DFT results

isolated slab with 6 metal-atom layers built from bulk P42/nmc ZrO2 in the (001) orientation, indexed on a 3.6 × 3.6 × 5.2 Å cell, with 1 HCl taken up on each face per 26 Å² cell by LDA on r2SCAN+rVV10 geometries (remark: not checked against measurements) → parent-crystal ΔE vs. bulk monoclinic (P21/c) 54.7 meV per cation
a free-standing (001) film of 6 cation layers cut from polar orthorhombic (Pca21) HfO2, polar axis c, with 1 × (O replaced by 2 Cl) on each face per 26 Å² cell, faces named by its polarization as cut by HSE06 on r2SCAN+rVV10 geometries (remark: not checked against measurements) → parent-crystal ΔE vs. bulk monoclinic (P21/c) 72.4 meV per cation
polar o-phase (Pca21) Hf0.5Zr0.5O2 (011) film with 7 layers of metal ions and vacuum on both sides, polar axis c, Hf and Zr in alternate planes, bare by PBEsol on r2SCAN+rVV10 geometries (remark: not checked against measurements) → parent-crystal ΔE vs. bulk monoclinic (P21/c) 55.2 meV per cation